Simulation summary

formula; case; method; remark; log10 of the equilibrium fractional coverage by the intact molecule at 250 °C, ignoring reactions
amorphous SiO2 dried to 1.4 free OH per nm², with strained Si atoms exposed; "HfCl4 adsorbed on a full inhibitor layer of butanethiol (bound by BuSH → C4H9S* + H*; 0.7 per nm²), A = 1.45 nm², P = 10 Pa"; transition-state theory on rev-vdW-DF2//r2SCAN+rVV10; "not checked against measurements; one patch of a glass that a learned potential made; the slab has a lower form; with estimated vibrations"; -5.8